With DFT (r2SCAN), we obtain for Am2 Np1 O6 in P3̄m1 a nearest neighbours (Np–O) of 2.21 Å and a nearest neighbours (Am–O) of 2.33 Å.
With DFT (r2SCAN), we obtain for S7 Sc2 Y3 in Cm an elastic constant (C44) of 34.5 GPa, an elastic constant (C55) of 43.4 GPa, an elastic constant (C66) of 62.1 GPa, an elastic constant (C15) of -8.1 GPa, an elastic constant (C25) of -2.2 GPa and an elastic constant (C35) of -1.9 GPa.
With r2SCAN+rVV10 shifted to the HSE06 gap, we obtain for Cl8 H2 Nb1 Tl1 in P1̄ a refractive index at 589 nm (at 11° from c) of 2.07, a refractive index at 589 nm (at 25° from a) of 2.20 and a refractive index at 589 nm (at 11° from b) of 2.21.
Calculations on As1 Cu2 Se2 Te1 in Cmc2₁ with DFT (r2SCAN) yield a band centre from the Fermi level (filled shells, Te 5s) of -11.30 eV, an electrons per atom (filled shells, Te 5p) of 4.3, a band centre from the Fermi level (filled shells, Te 5p) of -2.80 eV, an electrons per atom (filled shells, Se 4p) of 4.6 and a band centre from the Fermi level (filled shells, Se 4p) of -3.61 eV.
Calculations on CaScInCl6 in P-31c with r2SCAN+rVV10 yield a formation energy of -2.3 eV/atom.
Calculations on CuAu-ordered Ga₂AsP in P4̄m2 with DFT (r2SCAN) yield an electron density of states mass of 0.41 m_e, an effective density of conduction states at 300 K of 6.7e+18 per cm³, a distance to the next conduction band of 0.03 eV, a hole mass of 0.38 m_e, a hole density of states mass of 1.0 m_e and an effective density of valence states at 300 K of 2.6e+19 per cm³.
Calculations on Fe1 O8 P2 Zn1 in P2₁/m with r2SCAN+U yield a mean Bader basin volume (Zn) of 8.8 Å³, a mean Bader basin volume (Fe) of 7.7 Å³, a mean Bader basin volume (P) of 2.8 Å³ and a mean Bader basin volume (O) of 14.3 Å³.
Calculations on Ca2 Ge1 Ni2 in C2/c with DFT (r2SCAN) yield a volume of 19 Å³/atom.